First-principles data

formula  case  functional  remark  result
reaction Ti(N(CH3)2)2* → Ti(N(CH3)2)* + N(CH3)2* on Al-terminated Al3Ti(110)  -  optB88-vdW//rev-vdW-DF2  this method puts whole depositions too far uphill; the program warned about an electronic state  ΔE_r (each adsorbed species calculated separately) 0.61 eV
*RhHF₅ + *H → *RhF₅ + *H₂ on Rh(111)  -  rev-vdW-DF2  this method puts whole depositions too far uphill  ΔE_r (each adsorbed species calculated separately) -0.31 eV
*CH₃C(O)CHC(CH₂)O + *O → *CH₂C(O)CHC(CH₂)O + *OH on Ru(0001)  -  RPBE//rev-vdW-DF2  not checked against measurements  ΔE_r (each adsorbed species calculated separately) 0.20 eV
dissociation of adsorbed OSiO into adsorbed SiO and an adsorbed O atom on Al-terminated γ-TiAl(110)  -  rev-vdW-DF2  not checked against measurements  ΔE_r (each adsorbed species calculated separately) -0.40 eV
amorphous Al₂O₃ surface with an OH density of 7.2 nm⁻²  reaction O-H* + MoO2Cl2 → O-MoO2Cl* + HCl at a full inhibitor layer of trichloro(propyl)silane (bound by Si(nPr)Cl3 + H* → SiC3H7Cl2* + HCl; 2.7 per nm²), less one molecule per cell,, 1.11 nm² cell  optB88-vdW//r2SCAN+rVV10  not checked against measurements; one patch of a glass that a learned potential made; the slab has a lower form  ΔE_rxn (separated reactants → adsorbed products) -0.95 eV; energy of the separated products relative to the separated reactants -0.39 eV
hydroxylated m-ZrO₂(-111) with 4.5 bridging OH/nm²  reaction C3H9OSi* + H2 → C3H10OSi + H* at a full inhibitor layer of (dimethylamino)trimethylsilane (bound by SiMe3(NMe2) + H* → SiC3H9* + C2H7N; 3.0 per nm²), 1.33 nm² cell  rev-vdW-DF2//r2SCAN+rVV10  r2SCAN+rVV10 missed its lab check on layers' densities and losses  ΔE_rxn (separated reactants → adsorbed products) 1.00 eV; energy of the separated products relative to the separated reactants 1.94 eV; E_des of the gaseous product 0.94 eV
Si(100) 2×1 with both atoms of every dimer bearing one H  etch step F2(g) → F (on a further Si and a further Si) + F (on the site's own Si), with the surface's Si-Si and Si-Ge parted (the first reaction of F2 near the Si-Ge back bond of (*Ge)2(*GeH)SiH; Ge in place of three of the site's Si neighbours), 1.18 nm² cell  ωB97M-V//r2SCAN+rVV10  not checked against measurements  reaction energy relative to the separated reactants -5.95 eV
*MoO(C₂H₅)Cl₂ + *H → *MoOCl₂ + *C₂H₆ on Mo(110)  -  RPBE//rev-vdW-DF2  this method puts whole depositions too far uphill  ΔE_r (each adsorbed species calculated separately) -0.05 eV
reaction cyclo[CCHCHCHCHCH]* → cyclo[CCCHCHCHCH]* + H* on Mo/Si-terminated tetragonal MoSi2(110)  -  rev-vdW-DF2  not checked against measurements  ΔE_r (each adsorbed species calculated separately) -0.20 eV
decomposition of Zn(C₂H₅)* to Zn* + C₂H₅* over Ir(111)  -  rev-vdW-DF2  this method puts whole depositions too far uphill  ΔE_r (each adsorbed species calculated separately) -0.23 eV
bare tetragonal W2N(001), of the β-Mo2N type  reaction MoO2Cl2 → MoO2Cl* + Cl*, 1.46 nm² cell  r2SCAN+rVV10  not checked against measurements; the product is barely a minimum; the slab has a lower form  ΔE_rxn (separated reactants → adsorbed products) -6.52 eV
Ge(111) surface covered with adsorbed hydrogen  reaction SiH2(g) + H* → SiH3* (insertion in a surface bond) at a surface Ge atom, 1.25 nm² cell  HSE06-D3(BJ)//r2SCAN+rVV10  not checked against measurements; a structure isn't fully relaxed  reaction energy from separated reactants to product -3.17 eV
the reaction CHOH* → HCO* + H* on Si-terminated tetragonal WSi2(112)  -  RPBE//rev-vdW-DF2  not checked against measurements; the surface itself rearranges  ΔE_r (each adsorbed species calculated separately) -0.55 eV
conversion of surface-bound SiCl₂N(C(CH₃)(NCH(CH₃)₂))(CH(CH₃)₂) to surface-bound SiClN(C(CH₃)(NCH(CH₃)₂))(CH(CH₃)₂) plus one chlorine adatom on the cobalt/silicon-terminated (110) face of CoSi₂  -  r2SCAN+rVV10//rev-vdW-DF2  not checked against measurements  ΔE_r (each adsorbed species calculated separately) -0.25 eV
SiCl₂N(CH₃)₂* → N(CH₃)₂* + SiCl₂* on the Si-terminated TiSi(210) surface (b < c < a)  -  RPBE//rev-vdW-DF2  not checked against measurements  ΔE_r (each adsorbed species calculated separately) 0.45 eV
W(110) (clean surface)  reaction Si(OH)(OtBu)3 → Si(OH)(OtBu)2* + OtBu* (Si(OH)(OtBu)3 = tris(tert-butoxy)(hydroxy)silane), 1.13 nm² cell  optB88-vdW//r2SCAN+rVV10  not checked against measurements  annealed-surface reaction energy, separated reactants to adsorbed products -2.87 eV
amorphous SiO₂ surface with an OH density of 4.1 nm⁻²  reaction O-H* + (O)2GaEt* → (O)3Ga* + C2H6 (later ligand exchange; following O-H* + GaEt3 → O-GaEt2* + C2H6 and then O-H* + O-GaEt2* → (O)2GaEt* + C2H6; the grafted Ga is bonded to two O of the surface), 1.45 nm² cell  ωB97M-V//r2SCAN+rVV10  not checked against measurements; may be largely strain; one patch of a glass that a learned potential made  reaction energy to the separated products 1.06 eV; pre-desorption reaction energy (to adsorbed products) 0.70 eV; desorption energy of the gas-phase product 0.36 eV
CCHCHCHC* → CHCHCHC* + C* on Si-terminated Mo₃Si(110)  -  RPBE//rev-vdW-DF2  not checked against measurements  ΔE_r (each adsorbed species calculated separately) 0.94 eV
elementary step SiClI* → SiI* + Cl* on the Si-terminated (011) surface of PtSi (axes b < a < c)  -  r2SCAN+rVV10//rev-vdW-DF2  not checked against measurements  ΔE_r (each adsorbed species calculated separately) -0.64 eV
the reaction CHCC* → CH* + C2* on Si-terminated IrSi(011) (axes b < a < c)  -  r2SCAN+rVV10//rev-vdW-DF2  not checked against measurements  ΔE_r (each adsorbed species calculated separately) 0.99 eV
reaction Ru(acac)3* + H* → Ru(acac)2* + Hacac* on Al-terminated RuAl(100)  Hacac: acetylacetone (enol), acac: acetylacetonate  optB88-vdW//rev-vdW-DF2  this method puts whole depositions too far uphill  ΔE_r (each adsorbed species calculated separately) -4.16 eV
HfO₂(-111) (monoclinic, fluorinated surface, 18.3 F/nm²)  ligand transfer F* + AlCl(CH3)2 → CH3* + AlFCl(CH3), which hands CH3 to a top Hf atom (originally bonded to 5 F and 3 O), 1.31 nm² cell  RPBE//r2SCAN+rVV10  not checked against measurements; other bonds change too; the starting site has a lower form; the surface is metastable, as it has a lower form  net reaction energy including product desorption, relative to the separated reactants 0.49 eV; E(adsorbed products) − E(separated reactants) 0.48 eV; desorption energy of the volatile product 0.01 eV
bare Cu(111)  reaction [C4H9S]* + Hf(MeCp)2Me(OMe) → Me* + [C4H9S]Hf(MeCp)2(OMe)* (Hf(MeCp)2Me(OMe) = methoxo(methyl)bis(methylcyclopentadienyl)hafnium) at a full inhibitor layer of butanethiol (bound by BuSH → C4H9S* + ½ H2; 6.1 per nm²), 1.48 nm² cell  optB88-vdW//r2SCAN+rVV10  not checked against measurements; a product has no bond to the surface, and might desorb; a surface atom is drawn up, over an unknown barrier  ΔE_rxn (separated reactants → adsorbed products) 0.53 eV
reaction CoCp(CO)* → Co(Cp)* + CO* on Co/Si-terminated CoSi(100)  -  rev-vdW-DF2  this method puts whole depositions too far uphill  ΔE_r (each adsorbed species calculated separately) -0.64 eV
Ti(NH₃)F₄* → Ti(NH₃)F₃* + F* on N/Ti-terminated TiN(100)  -  r2SCAN+rVV10//rev-vdW-DF2  this method puts whole depositions too far uphill  ΔE_r (each adsorbed species calculated separately) 1.19 eV
amorphous Si₃N₄ with 4.3×10¹⁴ cm⁻² NH₂ and 4.3×10¹⁴ cm⁻² NH  reaction [C4H10N]H* + Ru(EtCp)2 → [C4H10N]Ru(EtCp)* + EtCpH (Ru(EtCp)2 = bis(ethylcyclopentadienyl)ruthenium) at a full inhibitor layer of butylamine (bound by BuNH2 → C4H11N*; 1.7 per nm²), 1.16 nm² cell  r2SCAN+rVV10  not checked against measurements; its edge-sharing tetrahedra may be unusually reactive; one patch of a glass that a learned potential made; other bonds change too; the slab has a lower form  energy of the separated products relative to the separated reactants 0.99 eV
elementary step Al(CH₃)Cl₂* → AlCl₂* + CH₃* on Al₃Sc(111) with mixed Al/Sc termination  -  r2SCAN+rVV10//rev-vdW-DF2  this method puts whole depositions too far uphill  ΔE_r (each adsorbed species calculated separately) 0.16 eV
the reaction NO* → N* + O* on Co(0001)  -  r2SCAN+rVV10//rev-vdW-DF2  not checked against measurements  ΔE_r (each adsorbed species calculated separately) -1.59 eV
Ta(C₂H₅)Br₄* → TaBr₄* + C₂H₅* on Al-terminated Al₃Ta(110)  -  rev-vdW-DF2  this method puts whole depositions too far uphill  ΔE_r (each adsorbed species calculated separately) -1.03 eV
elementary step AlH(CH₃)₂Cl* → AlH(CH₃)Cl* + CH₃* on RhAl(110) with mixed Al/Rh termination  -  optB88-vdW//rev-vdW-DF2  this method puts whole depositions too far uphill; a bond is so stretched that an adsorbate may be little more than its pieces  ΔE_r (each adsorbed species calculated separately) -0.17 eV
otherwise clean GaAs(001)-c(4×4)α  reaction C2H5* → H* + C2H4(g) (β-hydride elimination; the group's β H atom goes to a surface Ga atom that is two bonds from its site) at the two atoms of one dimer (Ga-C2H5 and bare As), the dimer is the middle one of its block, 1.28 nm² cell  RPBE//r2SCAN+rVV10  not checked against measurements  reaction energy to the separated products 1.31 eV; pre-desorption reaction energy (to adsorbed products) 1.27 eV; desorption energy of the gas-phase product 0.04 eV
reaction IrCp(CO)2* → Ir(cyclo[CCHCHCHCH])(CO)2* + H* on Al/Ir-terminated IrAl(110)  -  r2SCAN+rVV10//rev-vdW-DF2  this method puts whole depositions too far uphill  ΔE_r (each adsorbed species calculated separately) -0.24 eV